We ran r2SCAN on B5N2P2As [I-4m2] and found that its effective mass of electrons is 0.29 m_0.
When Pb6MgSe7 [I4/mmm] is calculated with r2SCAN, the effective mass of electrons is 0.26 m_0.
We ran vdW-DF-cx on SrCaAlNbO₆ [F4̄3m, No. 216] and found that its effective mass of electrons is 0.82 m_0.
We ran r2SCAN on Na₄TlI₅ (sodium thallium iodide) [Immm, No. 71] and found that its effective mass of electrons is 0.91 m_0.
We ran MS1 on Cs2ZrCl6 [P-3m1] (remark: doubtful) and found that its effective mass of electrons is 3.09 m_0.
We ran HSE06 on Sr2Lu2AgAuS6 [Amm2] and found that its effective mass of electrons is 0.65 m_0.
When Cd₆S₃SeTe₂ [P3m1, No. 156] is calculated with MGGAC, the effective mass of electrons is 0.18 m_0.
We ran N12 on MgCu₂GeTe₄ [I4̄2m, No. 121] (remark: doubtful: the gap is so narrow that the bands may be inverted) and found that its effective mass of electrons is 0.04 m_0.
When Ba₂SrCaBi₂Br₂ [R3m, No. 160] is calculated with r2SCAN+D4 (remark: doubtful), the effective mass of electrons is 0.79 m_0.
We ran HSE06 on In2GaAlSb4 [Pm] and found that its effective mass of electrons is 0.05 m_0.
When BeAl2Te4 [I-4] is calculated with r2SCAN (remark: doubtful), the effective mass of electrons is 1.12 m_0.
We ran PBEsol on Mg₄BiAsN₆ [Cm, No. 8] and found that its effective mass of electrons is 0.23 m_0.